Q: What does WC give for Mo₂Ni₃P (space group P6₃/mmc, no. 194) (-1.5% equibiaxial strain in (10-10))?
A: The density of states within about 0.4 eV of the Fermi level is 0.823 states/eV per atom.

Task: estimate the DFT (PBE) result for CdPbSeTe (space group P3m1, no. 156).
Answer: lowest optical phonon at the zone centre (negative if imaginary) 15.43 cm⁻¹

Task: estimate the DFT (r2SCAN) result for Ga₂PC₂ (space group I4/mmm, no. 139).
Answer: density of states within about 0.2 eV of the Fermi level 0.311 states/eV per atom

Task: estimate the DFT (PBEsol) result for AgIn₂Sn₂ (space group I4/mmm, no. 139) (uniaxial strain ∥ [110]: -1%).
Answer: theoretical band gap 0.0 eV